Hf2ZrSnO8 (Pmmm)
functional: DFT (PBEsol)
mean distance from Zr to its 6 nearest neighbours: 2.090 Å